{"formula": "CuCd2ScTe4", "sg": "I-42m", "xc": "DFT (PBEsol)", "m_h* (harmonic average over directions) [m_0]": 1.887, "polycrystalline shear modulus in the Voigt-Reuss-Hill approximation [GPa]": 11.08, "Young's modulus E in the Hill approximation [GPa]": 30.82, "elastic tensor component C11 [GPa]": 58.23, "elastic tensor component C12 [GPa]": 42.78}